Ca3Pd3Pt (Cmcm) by DFT (r2SCAN) → interband contribution to ε_2 at 3 eV 9.2, interband contribution to ε_2 at 5 eV 5.0
La5Pb3I (P63/mcm) by DFT (r2SCAN) → interband contribution to ε_2 at 3 eV 11, interband contribution to ε_2 at 5 eV 7.4
BaLa4Au5 (P4/mmm) by DFT (r2SCAN) → interband contribution to ε_2 at 3 eV 3.7, interband contribution to ε_2 at 5 eV 7.7
YNi4As2 (P42/mnm) by DFT (r2SCAN) → interband contribution to ε_2 at 0.5 eV 95, interband contribution to ε_2 at 0.75 eV 54, interband contribution to ε_2 at 1 eV 27, interband contribution to ε_2 at 1.25 eV 24, interband contribution to ε_2 at 1.5 eV 19, interband contribution to ε_2 at 2 eV 14
Y3Rh7Pt2 (R-3m) by DFT (r2SCAN) → interband contribution to ε_2 at 0.5 eV 87, interband contribution to ε_2 at 0.75 eV 85, interband contribution to ε_2 at 1 eV 72, interband contribution to ε_2 at 1.25 eV 52, interband contribution to ε_2 at 1.5 eV 37, interband contribution to ε_2 at 2 eV 25
ZrPtZn11 (C2/m) by DFT (r2SCAN) → interband contribution to ε_2 at 3 eV 22, interband contribution to ε_2 at 5 eV 6.6
VSb2 (I4/mcm) by DFT (r2SCAN) → interband contribution to ε_2 at 3 eV 27, interband contribution to ε_2 at 5 eV 11
BaNiSi3 (Cmcm) by DFT (r2SCAN) → interband contribution to ε_2 at 3 eV 15, interband contribution to ε_2 at 5 eV 10